Simulation summary

DFT-HSE06 gives V_O–V_O in monoclinic zirconia (charge +1, spin 1/2, on the O site with 4 Zr at a mean 2.21 Å and the O site with 3 Zr at a mean 2.09 Å, about C1 symmetry, nucleus: Zr with 5 O at 2.03 to 2.23 Å, 3.47 Å from the atom with the most spin) (remark: hardly checked against measurements for such a metal; much of the isotropic part may be the PAW potential's error; the isotropic part is numerically unsure by about 3 MHz; the orbital term is left out, and may be large; the isotropic part lacks core polarization) a ⁹¹Zr hyperfine interaction tensor eigenvalue closest to zero of -8.57 MHz, an A(⁹¹Zr) principal value (middle in magnitude) of -11.3 MHz and a largest-magnitude principal value of the ⁹¹Zr hyperfine tensor of -41.7 MHz.